r2SCAN meta-GGA run on amorphous InGaZnO4 with a low mass density of 5.24 g cm⁻³, O atom (bonded to 2 In and 1 Zn; 1.60 Å from the defect) at interstitial H (charge +1; as a hydroxyl; nearest metals Zn at 2.4 Å, In at 2.5 Å, In at 2.7 Å, In at 2.7 Å and Zn at 3.6 Å) (remark: such values missed their lab check; a learned potential made the glass) finished: quadrupole coupling C_Q of ¹⁷O = 4.20 MHz, field-gradient asymmetry η = 0.41